{"formula": "S substituting for Cu at the coincidence interface of Al-terminated θ-CuAl2(001) with O-terminated α-quartz SiO2(0001)", "case": "one solute atom per 1.08 nm², matched at 3:5 surface cells, rotated by 15°, SiO2 strained by 3.5% and -0.4%", "xc": "GGA-PBEsol", "remark": "not checked against measurements; an idealized interface, with no sites tried inside the SiO2; the partner has distorted; the solute relaxes over 1 Å off that site", "segregation energy from its most stable form, off the lattice sites beside an empty Cu site, in bulk CuAl2 (negative if bound) (most stable site) [eV]": -2.25}